At the r2SCAN+U+rVV10 level, Cu₉O₁₀(100) surface in P1̄ shows a surface energy γ of 0.48 J/m2.
At the r2SCAN level, the (20-1) surface of TaNbO4 in P21 shows a surface energy γ of 1.27 J/m2.
At the r2SCAN level, the (0001) surface of Zr2Be2Cl in P63/mmc shows a surface energy γ of 0.57 J/m2.
At the r2SCAN level, CsGa₄Si₈Sn₂Zr₁₄(001) surface in Immm shows a surface energy γ of 0.28 J/m2.
At the r2SCAN+rVV10 level, As₄Ga₂SiZn(001) surface in P4̄2m shows a surface energy γ of 1.03 J/m2.
According to r2SCAN, BaHfO₆SnSr(211) surface in F4̄3m has a surface energy γ of 1.56 J/m2.
At the r2SCAN level, the (001) surface of Ni2Pd4Cu3In3 in P-1 (no spin) shows a surface energy γ of 1.27 J/m2.
At the r2SCAN+rVV10 level, As₂BaBe₂(102) surface in I4/mmm shows a surface energy γ of 0.69 J/m2.
At the r2SCAN level, a (010) slab of edgarbaileyite (Hg₆O₇Si₂) shows a surface energy γ of 0.41 J/m2.
At the r2SCAN level, GeIr₄Ta(010) surface in Cmmm shows a surface energy γ of 0.58 J/m2.
At the r2SCAN+U level, FeO₃Tl(140) surface in Pnma shows a surface energy γ of 1.10 J/m2.
According to r2SCAN+rVV10, Cd₃MgSe₁₆Y₈(001) surface in P4̄m2 has a surface energy γ of 0.67 J/m2.
According to r2SCAN, Mg₂Na₃O₆Sb(101̄) surface in C2/m has a surface energy γ of 0.96 J/m2.
According to r2SCAN, the (112) surface of BeZn2Si3As6 in C2 has a surface energy γ of 0.84 J/m2.
At the r2SCAN+rVV10 level, Rh₃Te₈(101̄1) surface in R3̄ shows a surface energy γ of 0.78 J/m2.
According to r2SCAN, Ag₃O(101̄0) surface in P3̄1m has a surface energy γ of 0.86 J/m2.
At the r2SCAN level, the (111) surface of B2 VRu in Pm-3m shows a surface energy γ of 2.79 J/m2.
At the r2SCAN+rVV10 level, As₂₃B₂₄Sb(112̄1) surface in P31m (remark: may be polar) shows a surface energy γ of 1.95 J/m2.
According to r2SCAN, the (10-13) surface of IrPd3Sb4 in P-3m1 has a surface energy γ of 0.81 J/m2.
According to r2SCAN, Ba₄SiTe₂(332) surface in I4̄2d has a surface energy γ of 0.51 J/m2.
According to r2SCAN+rVV10, PdXe₃₅(213̄0) surface in P6̄m2 has a surface energy γ of 0.06 J/m2.
At the r2SCAN level, SiW(100) surface in P2₁3 shows a surface energy γ of 2.50 J/m2.
According to r2SCAN, CoRuSc₂(110) surface in Fm3̄m has a surface energy γ of 1.96 J/m2.
According to r2SCAN, CoGa₆Sr(211) surface in P4/mmm (non-spin-polarized) has a surface energy γ of 1.02 J/m2.
At the r2SCAN+rVV10 level, Cl₄CuNd(103) surface in I4₁/a shows a surface energy γ of 0.40 J/m2.
At the r2SCAN level, Bi₂O₃(110) surface in I2₁3 (remark: perhaps lowered by a distortion) shows a surface energy γ of 0.24 J/m2.
According to r2SCAN+rVV10, the (211) surface of CsNO3 in Pnma (remark: perhaps lowered by a distortion) has a surface energy γ of 0.31 J/m2.
At the r2SCAN level, B₂CdIr₅MgNi(301) surface in P2/m (non-spin-polarized) (remark: perhaps lowered by a distortion) shows a surface energy γ of 2.11 J/m2.
According to r2SCAN+rVV10, the (001) surface of TeO2 in P212121 has a surface energy γ of 0.59 J/m2.
At the r2SCAN level, As₃Cs₂Li₃SeW(010) surface in Pc shows a surface energy γ of 0.41 J/m2.
According to r2SCAN, the (001) surface of Ti3AlGeSi4 in Cmcm has a surface energy γ of 1.71 J/m2.
According to r2SCAN, Mg₃SiTe₁₂Zn₈(133̄) surface in P1 has a surface energy γ of 0.29 J/m2.